| crystal | case | theory | remark | result |
|---|---|---|---|---|
| AlCl3 adsorbate on Ge(110) with a complete Ge–H termination layer | molecular adsorption, coverage 0.74 nm⁻² | r2SCAN+rVV10 | - | minimum Al-H distance between adsorbate Al and surface H 1.83 Å; largest adsorption-induced change in Al-Cl bond length 0.033 Å |
| Si(100)-(2×1) with one H on each dimer atom, with adsorbed AlMe3 | molecularly adsorbed at 0.85 per nm² | r2SCAN+rVV10 | - | minimum Al-H distance between adsorbate Al and surface H 2.00 Å; largest adsorption-induced change in Al-C bond length 0.014 Å |
| AlHMe2 adsorbed on Si0.5Ge0.5(100)-(2×1), with one H on each dimer atom | molecularly adsorbed at 0.82 per nm² | r2SCAN+rVV10 | one random arrangement of the alloy | minimum Al-H distance between adsorbate Al and surface H 2.19 Å; largest adsorption-induced change in Al-H bond length 0.020 Å; largest adsorption-induced change in Al-C bond length 0.010 Å |